Calculated properties

With PBE+D3, we obtain for a Na1 P1 Zn1(100) slab [P4/nmm, no. 129] (slab thickness = 6.0 Å) an electron affinity χ of 3.1 eV.
With DFT-PBE, we obtain for Cd3 Mg1 Se2 Te2 [P3m1, no. 156] a single-crystal elastic constant C13 of 26.41 GPa, a single-crystal elastic constant C33 of 65.38 GPa, a single-crystal elastic constant C44 of 11.80 GPa, a polycrystalline Poisson's ratio ν (Hill average) of 0.343, a polycrystalline longitudinal elastic wave velocity v_l of 3.386 km s⁻¹ and a v_t (polycrystal) of 1.655 km s⁻¹.
Calculations on a Pb3 Se1 Sn2 Te4(100) slab [I4mm, no. 107] (slab thickness = 8.9 Å) with DFT-r2SCAN yield a calculated E_g of 0.6 eV.
Calculations on wurtzite indium monoarsenide with WC (remark: doubtful: it includes the strain energy of another functional's geometry) yield an E_form of -0.2 eV/atom. When InAs (F-43m) is measured, the formation enthalpy is -58.6 kJ/mol (298 K).